PBEsol run on monoclinic InVO4 (C2/m), Zr substituting for V (site 1 of 2), 1 in 4 (remark: doubtful: it relaxed to a cell whose proportions differ from the given one's by over 8%) finished: substitution energy E_sub = 0.34 eV
r2SCAN-L run on Nb2CN (Cmc21, no. 36), B dopant on a N site, substituted fraction x = 1/8 (remark: doubtful: it includes the strain energy of another functional's geometry) finished: substitution energy E_sub = 3.55 eV
LDA run on Zr3Se2Te4 (P-3m1, no. 164), Bi dopant on a Zr site (next to 6 Te), substituted fraction x = 1/12 (remark: doubtful: it includes the strain energy of another functional's geometry) finished: substitution energy E_sub = 3.37 eV
LDA+SOC run on C15 TiCo2 (Fd-3m), In substituting for Ti, 1 in 8 (remark: doubtful: it includes the strain energy of another functional's geometry) finished: substitution energy E_sub = 1.05 eV
optB88-vdW run on HgCu2GeS2Se2 (C2, no. 5), I dopant on a Se site, substituted fraction x = 1/8 (remark: doubtful: it includes the strain energy of another functional's geometry) finished: substitution energy E_sub = 0.42 eV
PET-OMat-S (machine-learned potential) run on LiH2OCl (Pmma), Se substituting for Cl, 1 in 8 finished: substitution energy E_sub = 3.17 eV
HSE06 run on CuBa2O3 (Immm, no. 71), Ge dopant on a Cu site, substituted fraction x = 1/5 (remark: doubtful: it includes the strain energy of another functional's geometry) finished: substitution energy E_sub = -1.99 eV
rVV10 run on W3VS4Te4 (P3m1), As substituting for Te (site 2 of 4), 1 in 16 finished: substitution energy E_sub = 0.31 eV
r2SCAN+SOC run on BaCu4Se3 (Cmcm), Cl substituting for Se (6-fold site), 1 in 12 (remark: doubtful: it includes the strain energy of another functional's geometry) finished: substitution energy E_sub = 0.29 eV
PET-MAD-S 1.6 (machine-learned potential) run on α-WP2, Sb dopant on a W site, substituted fraction x = 1/12 finished: substitution energy E_sub = 3.91 eV
HSE06 run on wurtzite GaP (P63mc, no. 186), B dopant on a Ga site, substituted fraction x = 1/18 (remark: doubtful: it includes the strain energy of another functional's geometry) finished: substitution energy E_sub = 1.31 eV
LDA run on Sc4Sb3Se (Pmm2, no. 25), S dopant on a Se site, substituted fraction x = 1/4 (remark: doubtful: it includes the strain energy of another functional's geometry) finished: substitution energy E_sub = -0.33 eV